When Cu2ZnSnS4 (space group I-4) (at 16 GPa) is calculated with HSE, the calculated direct gap Eg,dir is 1.903 eV and the hole eff. mass (directional harmonic avg.) is 0.455 m0.

When monoclinic GeF4 (space group C2/c) (+3% (010) biaxial strain) is calculated with GAM, the calculated band gap is 5.93 eV.

We ran r2SCAN+D3(BJ) on hexagonal lithium sulfide (LiS) (space group P63/mmc) and found that its heat of formation is -1.16 eV per atom.

When tetragonal barium gold cadmium germanide (BaAuCdGe2) (space group I-4m2) is calculated with r²SCAN, the heat of formation is -0.49 eV per atom.

When Ta4Zr3W (space group P4/mmm) is calculated with r2SCAN-L, the density of electronic states g(E) within roughly 0.2 eV on either side of the Fermi level is 1.594 states/eV per atom.

When tetragonal intermetallic Ag4Ni4Bi (space group I4/mmm) is calculated with r²SCAN, the density of electronic states g(E) within roughly 0.2 eV on either side of the Fermi level is 0.638 states/eV per atom, the spin polarisation near the Fermi level is -41.05 % and the largest on-site spin moment is 0.637 μ_B.

We ran HSE on orthorhombic Mg2BeSeTe2 (space group Imm2) and found that its mean atomic volume is 27.1 Å³/atom.

We ran LDA on trigonal intermetallic SrMgAg2Ga2 (space group P-3m1) (remark: doubtful: it includes the strain energy of another functional's geometry) and found that its heat of formation is -0.34 eV per atom.